Simulation summary

rev-vdW-DF2//r2SCAN+rVV10 run on OH-terminated α-cristobalite SiO₂(101), 4.9 single SiOH/nm², reaction O-H* + SiPh(OMe)3 → O-SiPh(OMe)2* + MeOH (first ligand exchange), 1.63 nm² cell (remark: not checked against measurements) finished: adsorption energy before reaction (negative if bound) = -1.07 eV, reaction energy (from the separated reactants to the separated products) = -0.58 eV, reaction energy (from the separated reactants to the separated products, at the best site found) = -0.84 eV, reaction energy (from the separated reactants to the adsorbed products, before desorption) = -0.97 eV, desorption energy of the gaseous product = 0.39 eV
harmonic transition-state theory on optB88-vdW//rev-vdW-DF2 run on fragmentation of an adsorbed star-shaped C4 cluster into adsorbed CCC and a carbon adatom on silicon-terminated NbSi₂(10-12), star-C4: three bare carbon atoms around a fourth (remark: the same calculation in rev-vdW-DF2 missed its lab check on barriers; the surface itself rearranges; a lower minimum than the products' lies just after the saddle) finished: log10 of the backward rate constant in s⁻¹ (300 °C, per site at unit coverages) = 5.0
DFT-PBEsol run on wurtzite GaN with Sc on 8.33% of the cation sites, (0001) film at -1% biaxial strain, one quasi-random Ga44Sc4N48 cell (remark: the same calculation in r2SCAN+rVV10 missed its lab check) finished: optical permittivity perpendicular to c = 5.88, optical permittivity along c = 6.13
HSE06 on r2SCAN geometries run on low-density a-InGaZnO₄ (ρ = 5.24 g/cm³), H atom (of a hydroxyl; nearest O at 0.966 and 2.44 Å; its O has Ga at 1.89 Å (which has 4 O), Zn at 1.97 Å (4 O)) at an O vacancy holding two H (charge +2; as one H on metal and a hydroxyl; the missing O was bonded to 2 Ga and 1 Zn; nearest metals Ga at 1.7 Å, Ga at 1.9 Å, In at 4.0 Å, Ga at 4.0 Å and Zn at 4.2 Å) (remark: such values missed their lab check, which had only other elements; a learned potential made the glass) finished: quadrupole coupling C_Q of ²H = 0.297 MHz, field-gradient asymmetry η = 0.08
r2SCAN with spin–orbit coupling run on MgZr₂ (space group R-3m), r2SCAN structure finished: ballistic conductance per area (across the (0001) plane) = 0.162 ×10¹⁵ S/m², ballistic conductance per area (across the (10-10) plane) = 0.441 ×10¹⁵ S/m², ballistic conductance per area (across the (11-20) plane) = 0.451 ×10¹⁵ S/m², ballistic conductance per area (across the (10-11) plane) = 0.437 ×10¹⁵ S/m²
detailed balance with unit sticking on rev-vdW-DF2 run on CH₃Cl* on N/Ti-terminated TiN(100) (remark: this method missed its lab check on binding energies) finished: log10 of the desorption rate constant in s⁻¹ (200 °C) = 10.7, log10 of the desorption rate constant in s⁻¹ (300 °C) = 11.4, log10 of the desorption rate constant in s⁻¹ (400 °C) = 11.8
DFT-HSE06 run on substitutional C on the Se site in freestanding 1T-HfSe₂ monolayer (remark: a charge is only barely stable) finished: most stable charge with Fermi level in mid gap = -2 e, highest stable charge = 2 e, lowest stable charge = -2 e
ωB97M-V//ωB97X-D3(BJ) run on dissociation of gaseous RuF₂(OH)⁺ into RuF(OH) and F⁺ (remark: not checked against measurements) finished: dissociation energy at 0 K = 11.15 eV
r2SCAN+rVV10 run on MoO₂Cl₂ on a free-standing WS₂ monolayer, coverage 0.72 per nm², intact finished: shortest nonbonded distance from adsorbate Mo to surface S = 3.68 Å, largest change in Mo-O bond length on adsorption = 0.004 Å, largest change in Mo-Cl bond length on adsorption = 0.002 Å
DFT-r2SCAN run on amorphous indium gallium zinc oxide with an atomic ratio of In:Ga:Zn = 10:1:1, O atom (bonded to 4 In; 3.52 Å from the defect) at an O vacancy holding two H (charge +2; as one H on metal and a hydroxyl; the missing O was bonded to 4 In; nearest metals In at 2.1 Å, In at 2.2 Å, In at 2.3 Å, In at 2.3 Å and In at 3.4 Å) (remark: such values missed their lab check; a learned potential made the glass) finished: quadrupole coupling C_Q of ¹⁷O = 2.02 MHz, field-gradient asymmetry η = 0.79
RPBE//r2SCAN+rVV10 run on otherwise H-saturated 4H-SiC(000-1), reaction C3H8(g) → CH(CH3)2* + H* (dissociative adsorption) at two neighbouring top atoms (bare C and bare C), 0.98 nm² cell (remark: r2SCAN+rVV10 missed its lab check on barriers; a lower path may exist; a spin crossing wasn't calculated) finished: activation barrier (from the adsorbed state) = 0.56 eV, transition-state energy (relative to the separated reactants) = 0.74 eV, reverse barrier = 2.69 eV, overall barrier (largest rise from any state to a later one) = 0.74 eV
harmonic transition-state theory on rev-vdW-DF2 run on Br loss from adsorbed MoO₂(NH₃)Br₂ to give MoO₂(NH₃)Br* and Br* on β-Mo₂N(001) with Mo/N termination (remark: this method missed its lab check on barriers; further bonds break past the saddle) finished: log10 of the forward rate constant in s⁻¹ (200 °C) = 8.3, log10 of the forward rate constant in s⁻¹ (300 °C) = 9.2, log10 of the forward rate constant in s⁻¹ (400 °C) = 9.8, log10 of the backward rate constant in s⁻¹ (300 °C, per site at unit coverages) = 8.3
r2SCAN ΔSCF on r2SCAN+rVV10 geometries run on bare CoSi₂(111) slab whose topmost trilayer is Si–Co–Si, surface Si atom (bonded to 3 Co and 3 Si, and to O of the adsorbate; level with the adsorbate-free surface's top heavy atom) beside reacted H2O2 (split into OH (on Si) and OH (on Co and Si)), coverage 0.91 per nm² (remark: its lab check passed, but had no case like this; other products may be lower) finished: core-level Si 2p3/2 binding energy (from the Fermi level, calibrated to one measured line) = 99.58 eV, core-level Si 2p3/2 binding-energy shift (relative to the substrate's own line) = 0.19 eV, initial-state part of the Si 2p3/2 shift (relative to the substrate's own line) = 0.10 eV, final-state (screening) part of the Si 2p3/2 shift (relative to the substrate's own line) = 0.09 eV
r2SCAN on HSE06 geometries run on diamond cubic silicon (space group Fd-3m), Sn_Si–Nᵢ pair, charge 0, spin 1/2, about Cs symmetry (remark: sensitive to the k-mesh) finished: net spin on all the N atoms = 0.01 electrons, net spin on all the Si atoms = 0.96 electrons, net spin on all the Sn atoms = 0.03 electrons
r2SCAN+rVV10 run on pristine Ti(0001) surface, reaction MoO2Cl2 → MoO2Cl* + Cl* (dissociative adsorption), 1.19 nm² cell (remark: other bonds change too; r2SCAN+rVV10's magnetism here may be an artefact; the saddle covers only a later part of the step) finished: Mo-Cl distance at the transition state (a bond that the reaction breaks) = 3.80 Å, lower bound on the transition state's imaginary frequency = 94 cm-1
ωB97M-V//ωB97X-D3(BJ) run on MoBr⁻ formation by electron attachment to gas-phase MoClBr with loss of a neutral chlorine atom (remark: not checked against measurements) finished: thermochemical threshold energy at 0 K = 2.66 eV
rev-vdW-DF2//r2SCAN+rVV10 run on rearranged model of amorphous Al₂O₃ with OH termination in which fluorine replaces 1.8 OH groups per square nanometer, 1.11 nm² cell (remark: one patch of a glass that a learned potential made) finished: shift of the vacuum level from the unmodified surface (against the potential deep in the slab) = 0.50 eV
r2SCAN+rVV10 on r2SCAN geometries run on an extra Mo atom in organosilicate glass (SiCOH) with one methyl group to each Si, charge +1, Fermi level at mid-gap, mean over cells' lowest sites (remark: not checked against measurements; the glass is a bond-switching model) finished: solution energy (against bulk Mo) = 4.55 eV, solution energy (against a free Mo atom) = -1.43 eV
PBEsol ΔSCF on r2SCAN+rVV10 geometries run on bare monoclinic ZrO2(-111), C atom (bonded to 3 H and N; one of 4 alike) of intact adsorbed SiMe2(NMe2)2, coverage 0.75 per nm² (remark: its lab check passed, but had no case like this) finished: core-level C 1s binding energy (from the vacuum level of the adsorbate-free surface, calibrated to one measured line) = 290.95 eV
r2SCAN+rVV10 on rescaled rev-vdW-DF2 geometries run on Br substituting for one Al atom at a depth of 2.2 Å in Al/Ir-terminated IrAl(110) (remark: the same calculation in rev-vdW-DF2 missed its lab check on pure metals) finished: substitution energy (Br taken from gaseous HBr minus ½ H2, Al returned to solid Al) = 6.89 eV, segregation energy (from the like site 4.4 Å deep, negative if this site is favored) = -1.12 eV
a mean-field microkinetic model on rev-vdW-DF2 (worse than guessing on published processes) run on thermal ALD of Ir on Ir(211) using CpIr(C2H4)2 and NH₃, doses: 10 Pa for 2 s then 100 Pa for 10 s, with 5 s purges (remark: this model missed its lab check; every site acts as a step edge in the model; the precursor already loosens a ligand as it lands; the model has no sink for the precursor's carbon, so any that stays limits growth; no growth of Ir, with solid C favoured; that may be false, as this functional puts deposition too far uphill) finished: net Ir growth per cycle (100 °C) = 0.00 atoms/nm²
DFT-HSE06 run on tetragonal (P42/nmc) HfO2 with Mg on 9.38% of the cation sites and compensating vacancies on 4.69% of the O sites, stress-free, one quasi-random Hf29Mg3O61 cell (remark: not checked against measurements; the tetragonal cell is distorted, and is tetragonal only on average; nearer to cubic than to tetragonal) finished: computed band gap (counting any defect levels) = 5.99 eV
PBE0-D3(BJ) run on gas-phase reaction BiH2(OMe) → BiH2 + OMe finished: Bi-O distance to the leaving ligand in the reactant = 2.064 Å, total Wiberg-Mayer bond order to the leaving ligand = 0.76, relaxed force constant of the bond that breaks = 270 N/m, Bader charge on the leaving ligand in the reactant = -0.59 e, electronic dissociation energy to unrelaxed fragments = 245 kJ/mol
DFT-r2SCAN run on interstitial O at the metastable form of the coincidence interface of Al-terminated θ-CuAl2(001) with Ta-terminated WC-type TaN(0001), one solute atom per 1.08 nm², matched at 3:15 surface cells, rotated by 15°, TaN strained by 0.1% and -3.7% (remark: not checked against measurements; an idealized interface, with no sites tried inside the TaN; the clean interface may be only metastable; the host has moments that may be an artifact; the conductor would break within itself first; the fracture surfaces are metastable) finished: free-surface segregation energy from an interstitial site in bulk CuAl2 (negative if bound) (solute on the CuAl2 fracture surface) = -0.82 eV
r2SCAN+rVV10 run on SiPh(OMe)3 adsorbed on bare Mo(110), coverage 0.65 per nm², intact finished: deformation energy of the surface = 0.32 eV, deformation energy of the adsorbate = 1.82 eV, interaction energy of the deformed adsorbate and surface = -6.83 eV, nonlocal dispersion term of the adsorption energy = -1.19 eV
PBEsol on r2SCAN+rVV10 geometries run on slab model of the orthorhombic Pbcn Hf₀.₅Zr₀.₅O₂ (101) surface (free-standing, 8 cation layers), indexed on a 4.9 × 5.7 × 5.2 Å cell, Hf and Zr in alternate planes, bare (remark: not checked against measurements) finished: energy of the crystal that it was cut from relative to the bulk monoclinic (P21/c) phase = 146.2 meV per cation
LAK + Boltzmann transport with a constant relaxation time run on BaAg (space group Pnma), r2SCAN structure, axes b < c < a (remark: the same calculation in r2SCAN missed its lab check on Hall coefficients for a constant mean free path; the mean Hall coefficient's sign depends on the scattering that is assumed) finished: ordinary weak-field Hall coefficient at 295 K (negative if electron-like) (field along a) = 4.05 ×10⁻¹⁰ m³/C, ordinary weak-field Hall coefficient at 295 K (negative if electron-like) (field along b) = -11.0 ×10⁻¹⁰ m³/C, ordinary weak-field Hall coefficient at 295 K (negative if electron-like) (field along c) = 6.42 ×10⁻¹⁰ m³/C, ordinary weak-field Hall coefficient at 295 K (negative if electron-like) (averaged over directions) = -0.177 ×10⁻¹⁰ m³/C
PBE0-D4//rev-vdW-DF2 run on the sublimation Co2(CO)8(s) → Co2(CO)8(g), molecular crystal, space group P21/m, 4 formula units per primitive cell (remark: the same calculation in rev-vdW-DF2 missed its lab check on differences between like compounds) finished: static sublimation energy (no vibrations) = 88.7 kJ/mol, sublimation enthalpy at 298 K = 83.8 kJ/mol, D4 dispersion part of the static sublimation energy = 91.6 kJ/mol
r2SCAN+rVV10 run on Lu-doped wurtzite GaN with Lu on 8.33% of cation sites, (0001) film at -2% biaxial strain, one quasi-random Ga44Lu4N48 cell, single domain (remark: this method missed its lab check) finished: piezoelectric constant d33,f of a clamped film (along its normal) = 1.75 pm/V
PBE0-D3(BJ)//ωB97X-D3(BJ) run on the gas-phase dissociative ionization e⁻ + SiH2F(NsBu2) → SiHF(NsBu2)⁺ + H + 2 e⁻ (remark: not checked against measurements) finished: thermochemical threshold energy at 0 K = 9.94 eV
r2SCAN-D4//ωB97X-D3(BJ) run on InF + O⁻ channel of DEA to gaseous InOF (remark: not checked against measurements) finished: thermochemical threshold energy at 0 K = 0.71 eV
TASK run on oxygen vacancy near the a-SiO₂/a-InGaZnO₄ interface, 1.6 Å into the amorphous SiO2 from interface 1 (remark: one site in one model; one charge is only metastable; a nearby site is lower; a lower state of another sort isn't counted; the same calculation in HSE06 missed its lab check) finished: transition level above valence band of amorphous InGaZnO4 (+2/+1) = 3.67 eV